First-principles data

Calculations on a surface In atom (bonded to 5 O, and to Cl of the adsorbate; 1.2 Å below the adsorbate-free surface's top heavy atom) beside intact adsorbed TaCl5 on OH-terminated amorphous InGaZnO4 (6.9 OH nm⁻²) (surface coverage 0.86 nm⁻²) with PBEsol ΔSCF on r2SCAN+rVV10 geometries (remark: its lab check passed, but had no case like this; one small patch, and a learned potential made the glass; the surface is metastable, as it has a lower form; its calibration, in a metal, may not carry over; at best metastable, as a reacted form is lower; a bond of the surface opens) yield an EB(In 3d5/2) (adsorbate-free surface E_vac = 0, calibrated to one experimental line) of 449.27 eV.